tetragonal ScAg5 in P4/mmm; PBEsol; formation energy -0.11 eV per atom
tetragonal PdAu2Zn in P4mm; r2SCAN; formation energy -0.27 eV per atom
tetragonal CaCuTeF in P4/nmm; PBEsol; formation energy -1.87 eV per atom
tetragonal LaBiO2Cl2 in P4mm; HSE06; formation energy -2.30 eV per atom
cubic AgSnBi in F-43m; RPA@r2SCAN; formation energy 0.12 eV per atom
CaYPd2 in P4/mmm; HSE06; formation energy -0.92 eV per atom
trigonal Mo3SSe2Te3 in P3m1; LDA (remark: doubtful: it includes the strain energy of another functional's geometry); formation energy -0.31 eV per atom
tetragonal Zr3SnO8 in I-42m; MS-PBEl; formation energy -2.92 eV per atom